DFT results

| crystal | symmetry | case | functional | remark | energy of substitution [eV] |
|---|---|---|---|---|---|
| clinoenstatite-type MgGeO3 | - | P-for-O substitution (site 2 of 3), 1 in 24 | HSE06 hybrid DFT | - | 6.67 |
| Ni2Cu3Al3 | P-62m | In-for-Al substitution, 1 in 9 | r2SCAN+SOC | doubtful: it includes the strain energy of another functional's geometry | 1.25 |
| ordered In0.25Ga0.75 | P4mm | Cd-for-In substitution, 1 in 8 | r2SCAN meta-GGA | doubtful: it relaxed to a cell whose proportions differ from the given one's by over 8% | -0.40 |
| ordered Sc0.2In0.4Al0.4N | Imm2 | Cd-for-Al substitution, 1 in 10 | HSE06 hybrid DFT | - | 5.57 |
| Cu3Au-type PtNi3 | - | Rh-for-Pt substitution, 1 in 8 | GGA-PBEsol | - | 0.43 |
| HfSb | P2_13 | Nb-for-Hf substitution, 1 in 16 | r2SCAN meta-GGA | - | 0.72 |
| PbCdSe2 | R3m | Sb substituting for Se (3-fold site), 1 in 14 | SCAN+rVV10 | doubtful: it includes the strain energy of another functional's geometry | 2.23 |
| SrNiAl2 | R-3m | Pb-for-Al substitution, 1 in 16 | SevenNet-0 (machine-learned potential) | - | 0.79 |
| CaRu4Sn6 | I-42m | Al-for-Sn substitution (site 1 of 2), 1 in 18 | HSE06 hybrid DFT | - | 0.38 |
| ordered Cd0.5Zn0.5S0.5Se0.5 | Pmm2 | Ga-for-Zn substitution (site 2 of 3), 1 in 6 | GGA-PBEsol | - | 1.22 |
| wolframite-type ZnWO4 | - | S-for-O substitution (2-fold site), 1 in 16 | r2SCAN+D3(BJ)-ATM | doubtful: it includes the strain energy of another functional's geometry | 3.71 |
| SrCaZnAs2 | Cmc2_1 | Si-for-As substitution (6-fold site), 1 in 12 | HSE06 hybrid DFT | - | 2.70 |
| Sn2CN2O | Pccn | Br substituting for O, 1 in 8 | DFT-LDA | doubtful: it includes the strain energy of another functional's geometry | 4.20 |
| Ag2SnSbTe4 | P2/m | Bi-for-Sb substitution, 1 in 4 | r2SCAN meta-GGA | - | -0.27 |
| 4H-SiC | - | Ni-for-Si substitution (site 2 of 2), 1 in 16 | DFT-LDA | doubtful: it includes the strain energy of another functional's geometry | 4.34 |
| delafossite AgInO2 | R-3m | Sc-for-Ag substitution, 1 in 7 | BLYP | doubtful: it includes the strain energy of another functional's geometry | -2.75 |
| In4GaBAs6 | P1 | Al-for-B substitution, 1 in 4 | r2SCAN meta-GGA | - | -2.94 |
| Pd3Ni5Ge4 | Pm | Pt-for-Pd substitution (site 1 of 3), 1 in 6 | r2SCAN+SOC | doubtful: it includes the strain energy of another functional's geometry | 0.15 |
| Sr2InSn | P2_1/m | La-for-Sr substitution (next to 4 In and 3 Sn), 1 in 16 | HSE06 hybrid DFT | - | -0.41 |
| ZrSnS2Se2 | Cc | Al-for-Sn substitution, 1 in 4 | MACE-MPA-0 (machine-learned potential) | - | -0.68 |
| ordered Mg0.5Zn0.5S0.5Se0.5 | Cm | Li-for-Zn substitution (next to 1 S and 3 Se), 1 in 8 | DFT-LDA | doubtful: it includes the strain energy of another functional's geometry | 0.21 |
| TiSi | Cmmm | Zr-for-Ti substitution, 1 in 16 | GGA-PBEsol | - | 0.18 |
| ThIn2PbTe4 | P2/m | Br-for-Te substitution (next to 3 In, 2 Pb and 1 Th), 1 in 16 | r2SCAN+rVV10 | doubtful: it includes the strain energy of another functional's geometry | -0.41 |
| YRh2PtB | P2/m | La-for-Y substitution, 1 in 6 | MACE-MPA-0 (machine-learned potential) | - | 0.40 |
| SrRh2B2 | Fddd | O-for-B substitution, 1 in 12 | r2SCAN meta-GGA | - | -0.45 |
| Y3Sc2InN6 | Cm | Ti-for-Y substitution (site 2 of 3), 1 in 6 | GGA-PBEsol | - | 0.40 |
| Pd5Cu2Sb | Fmmm | Mn-for-Cu substitution, 1 in 8 | GGA-PBEsol | - | 0.07 |
| TiV2Co9 | P4/mmm | Mo-for-vanadium substitution, 1 in 8 | PET-OMAD-S (machine-learned potential) | - | 0.57 |
| V-phase Sc2AlSi2 | - | Cd-for-Al substitution, 1 in 6 | GGA-PBEsol | - | 0.41 |
| pyrite-type PbO2 | Pa-3 | Hf substituting for Pb, 1 in 8 | SevenNet-l3i5 (machine-learned potential) | - | -7.54 |
| CaLaZnIn | F-43m | Pb-for-In substitution, 1 in 8 | r2SCAN meta-GGA | - | -0.24 |
| L12 Pt3Ag | Pm-3m | Au substituting for Pt, 1 in 24 | PET-OMat-S (machine-learned potential) | - | 0.09 |